Q: What does HSE06+D3 give for AgC₄N₃ (Ima2, orthorhombic)?
A: The theoretical energy band gap is 4.84 eV.

Task: estimate the r²SCAN+rVV10 result for the NdGaSi(105) surface (I4₁md, tetragonal).
Answer: surface energy 1.30 J/m²

Q: What does r²SCAN+U, at the ground state's structure give for NaYO₂ (R3̄m, rhombohedral)?
A: The estimated depth of the Ce³⁺ 5d level below the conduction band edge is 0.63 eV.

Task: estimate the r²SCAN+rVV10 result for Cu₃Mn₃Te₈ (R3̄m, rhombohedral).
Answer: ρ_calc 6.59 g/cc, decomposition energy ΔEd (compound minus competing phases) 30 meV/atom, cohesion energy 3.32 eV per atom and density of states at the Fermi level 0.56 per eV per atom